Calculated properties

the surface reaction MoOCl₃_ads → MoOCl₂_ads + Cl_ads on Mo(110) with 10.7 × 10¹⁴ cm⁻² of preadsorbed NH (slab cell with a surface area of 1.12 nm²) was studied in harmonic transition-state theory on r²SCAN+rVV10//rev-vdW-DF2 (remark: the same calculation in rev-vdW-DF2 missed its lab check on clean surfaces' barriers; the layer rearranges into a higher form than its reference, and a lower one may exist; it may split as it lands; may be too fast, as any rise to the separated fragments isn't counted), where its log10 of the rate constant of the forward reaction in s⁻¹ at 200 °C equals 8.4, its log10 of the rate constant of the forward reaction in s⁻¹ at 300 °C equals 9.1 and its log10 of the rate constant of the forward reaction in s⁻¹ at 400 °C equals 9.6.

Ru(acac)3* → Ru(acac)2* + acac* on B-precovered Ru(101̄5) (10.6 B/nm²) (1.69 nm² cell, acac: acetylacetonate) was studied in harmonic transition-state theory on optB88-vdW//rev-vdW-DF2 (remark: the same calculation in rev-vdW-DF2 missed its lab check on clean surfaces' barriers; the surface itself rearranges; the program warned about an electronic state; the search may have missed a lower arrangement of the layer; DFT didn't follow the whole path; may be too fast, as any rise to the separated fragments isn't counted), where its log10 of the rate constant of the forward reaction in s⁻¹ at 200 °C equals 6.7, its log10 of the rate constant of the forward reaction in s⁻¹ at 300 °C equals 8.0 and its log10 of the rate constant of the forward reaction in s⁻¹ at 400 °C equals 8.9.